DFT results

Calculations on anatase-phase TiO2 (space group I41/amd) with 6.25% of the Ti atoms replaced by Sb (1.8×10²¹ cm⁻³) (neutral dopants arranged periodically, fixed undoped r2SCAN cell, without spin-orbit interaction) with r2SCAN (remark: the same calculation in HSE06 missed its lab check; the Fermi level is uncertain) yield a Fermi level with the valence band maximum set to zero of 3.208 eV.
With r2SCAN, we obtain for InAlP2:Si (P-4m2, [Si] = 6.8×10²⁰ cm⁻³, 6.25% of Al sites) (ordered alloy, periodically repeated neutral dopants, lattice constants fixed at the undoped r2SCAN values, no SOC) (remark: the same calculation in HSE06 missed its lab check; the sampled k-points may miss some valleys) a Fermi level with the valence band maximum set to zero of 2.112 eV, a m*e,opt of 0.476 m₀ and a plasma energy Ep without background dielectric screening of 1.40 eV.
With TASK on r2SCAN geometries, we obtain for Hf-doped In2O3 (Ia-3, 4.8×10²⁰ cm⁻³, 1.56% of In sites substituted) (charge-neutral periodic doping, site bonded to 6 oxygen atoms, cell fixed to the undoped r2SCAN lattice, dopant site symmetry 2, no spin-orbit interaction) (remark: the same calculation in HSE06 missed its lab check; another form is close in energy, and other methods may prefer it) a Fermi level with the valence band maximum set to zero of 3.434 eV, an energy upshift ΔE of the fundamental absorption edge of 0.778 eV, a m*e,opt of 0.350 m₀ and a plasma energy Ep without background dielectric screening of 1.37 eV.
Calculations on ZnTe (F-43m) with I on 3.12% of the Te sites (5.6×10²⁰ cm⁻³) (periodic array of neutral dopants, at the undoped r2SCAN+rVV10 lattice, no spin-orbit coupling) with LAK on r2SCAN geometries (remark: the same calculation in HSE06 missed its lab check; the sampled k-points may miss some valleys) yield a Fermi level with the valence band maximum set to zero of 2.617 eV, an energy upshift ΔE of the fundamental absorption edge of 0.528 eV, a m*e,opt of 0.263 m₀ and a plasma energy Ep without background dielectric screening of 1.71 eV.
Calculations on Cl-doped MgZnO2 (Pmc2₁), 6.25% Cl_O, 2.6×10²¹ cm⁻³ (ordered alloy, periodic array of neutral dopants, site beside 2 Mg and 2 Zn, at the undoped r2SCAN lattice, site symmetry m, no spin-orbit coupling) with LAK on r2SCAN geometries (remark: the same calculation in HSE06 missed its lab check; another form is close in energy, and other methods may prefer it) yield a Fermi level with the valence band maximum set to zero of 4.559 eV, an energy upshift ΔE of the fundamental absorption edge of 1.731 eV, a m*e,opt of 0.598 m₀ and a plasma energy Ep without background dielectric screening of 2.47 eV.
Calculations on F-43m GaP containing 3.9×10²⁰ cm⁻³ of Se_P defects (1.56% of P sites) (neutral dopants arranged periodically, fixed undoped r2SCAN cell, without spin-orbit interaction) with TASK on r2SCAN geometries (remark: the same calculation in HSE06 missed its lab check; the sampled k-points may miss some valleys) yield a Fermi level with the valence band maximum set to zero of 2.492 eV, a m*e,opt of 0.357 m₀ and a plasma energy Ep without background dielectric screening of 1.22 eV.
Calculations on Se-doped In2O3 (Ia-3, 9.5×10²⁰ cm⁻³, 3.12% of In sites substituted) (charge-neutral periodic doping, site bonded to 6 oxygen atoms, cell fixed to the undoped r2SCAN lattice, dopant site symmetry 1, no spin-orbit interaction) with HSE06 on r2SCAN geometries (remark: this method missed its lab check; another form is close in energy, and other methods may prefer it) yield a Fermi level with the valence band maximum set to zero of 3.751 eV, an energy upshift ΔE of the fundamental absorption edge of 1.176 eV, a m*e,opt of 0.389 m₀ and a plasma energy Ep without background dielectric screening of 1.84 eV.
With TASK on r2SCAN geometries, we obtain for F-43m AlP containing 3.8×10²⁰ cm⁻³ of Se_P defects (1.56% of P sites) (neutral dopants arranged periodically, fixed undoped r2SCAN cell, without spin-orbit interaction) (remark: the same calculation in HSE06 missed its lab check) a Fermi level with the valence band maximum set to zero of 2.702 eV, a m*e,opt of 0.369 m₀ and a plasma energy Ep without background dielectric screening of 1.19 eV.
With TASK on r2SCAN geometries, we obtain for AlAs (space group F-43m) doped with S to 1.4×10²¹ cm⁻³ (6.25% substitution of As) (neutral dopants arranged periodically, fixed undoped r2SCAN cell, without spin-orbit interaction) (remark: the same calculation in HSE06 missed its lab check) a Fermi level with the valence band maximum set to zero of 2.954 eV, a m*e,opt of 0.409 m₀ and a plasma energy Ep without background dielectric screening of 2.14 eV.
Calculations on F-43m AlAs containing 3.4×10²⁰ cm⁻³ of Se_As defects (1.56% of As sites) (neutral dopants arranged periodically, fixed undoped r2SCAN cell, without spin-orbit interaction) with TASK on r2SCAN geometries (remark: the same calculation in HSE06 missed its lab check) yield a Fermi level with the valence band maximum set to zero of 2.651 eV, a m*e,opt of 0.359 m₀ and a plasma energy Ep without background dielectric screening of 1.14 eV.
Calculations on CdS:Cl (wurtzite, P63mc) with Cl_S on 6.25% of the S sublattice, 1.2×10²¹ cm⁻³ (neutral dopants in a periodic supercell, lattice constants fixed at the undoped r2SCAN+rVV10 values, without SOC) with HSE06 on r2SCAN geometries (remark: this method missed its lab check) yield a Fermi level with the valence band maximum set to zero of 3.379 eV, an energy upshift ΔE of the fundamental absorption edge of 1.422 eV, a m*e,opt of 0.476 m₀ and a plasma energy Ep without background dielectric screening of 1.90 eV.
Calculations on F-43m GaP containing 7.7×10²⁰ cm⁻³ of S_P defects (3.12% of P sites) (neutral dopants arranged periodically, fixed undoped r2SCAN cell, without spin-orbit interaction) with LAK on r2SCAN geometries (remark: the same calculation in HSE06 missed its lab check; the sampled k-points may miss some valleys) yield a Fermi level with the valence band maximum set to zero of 2.471 eV, a m*e,opt of 0.452 m₀ and a plasma energy Ep without background dielectric screening of 1.53 eV.
With TASK on r2SCAN geometries, we obtain for AlP (F-43m) with Si on 1.56% of the Al sites (3.8×10²⁰ cm⁻³) (periodic array of neutral dopants, at the undoped r2SCAN lattice, no spin-orbit coupling) (remark: the same calculation in HSE06 missed its lab check) a Fermi level with the valence band maximum set to zero of 2.672 eV, a m*e,opt of 0.387 m₀ and a plasma energy Ep without background dielectric screening of 1.16 eV.
Calculations on Zn2SnO4 (P4122) with Sb on 6.25% of the Zn sites (1.5×10²¹ cm⁻³) (periodic array of neutral dopants, site beside 4 O, at the undoped r2SCAN lattice, site symmetry 2, no spin-orbit coupling) with LAK on r2SCAN geometries (remark: the same calculation in HSE06 missed its lab check; the Fermi level is uncertain) yield a Fermi level with the valence band maximum set to zero of 3.740 eV and an energy upshift ΔE of the fundamental absorption edge of 1.472 eV.
With LAK on r2SCAN geometries, we obtain for bromine-doped cubic-phase ZnS (F-43m) (Br on 1.56% of S sites, 4.0×10²⁰ Br atoms per cm³) (neutral dopants arranged periodically, fixed undoped r2SCAN cell, without spin-orbit interaction) (remark: the same calculation in HSE06 missed its lab check) a Fermi level with the valence band maximum set to zero of 3.847 eV, an energy upshift ΔE of the fundamental absorption edge of 0.719 eV, a m*e,opt of 0.379 m₀ and a plasma energy Ep without background dielectric screening of 1.20 eV.
With LAK on r2SCAN geometries, we obtain for GaP (space group F-43m) doped with Si to 1.5×10²¹ cm⁻³ (6.25% substitution of Ga) (neutral dopants arranged periodically, fixed undoped r2SCAN cell, without spin-orbit interaction) (remark: the same calculation in HSE06 missed its lab check; the sampled k-points may miss some valleys) a Fermi level with the valence band maximum set to zero of 2.469 eV, a m*e,opt of 0.439 m₀ and a plasma energy Ep without background dielectric screening of 2.20 eV.